{"formula": "AlH2(dmap) adsorbed on Al-terminated Ni2Al3(10-11)", "case": "dmap: 1-dimethylamino-2-propoxide", "xc": "rev-vdW-DF2", "length of the C–O bond in the adsorbed state [Å]": 1.43, "length of the Al–N bond in the adsorbed state [Å]": 2.09, "maximum C–N bond distance in the adsorbate [Å]": 1.49, "maximum Al–H bond distance in the adsorbate [Å]": 1.78}